Simulation summary

1. CoReO4 [No. 71]: r²SCAN+U+rVV10 calculated least direct gap 0.82 eV
2. Cs3LaF6 [No. 12]: DFT-HSE06 calculated least direct gap 7.70 eV
3. CuAu-I ordered In0.5Ga0.5As [No. 115]: DFT-HSE06 calculated least direct gap 0.63 eV; vs experiment: In0.5Ga0.5As (alloy, F-43m): band gap = 0.81 eV
4. BiFeO3 [No. 55]: r²SCAN+U calculated least direct gap 2.79 eV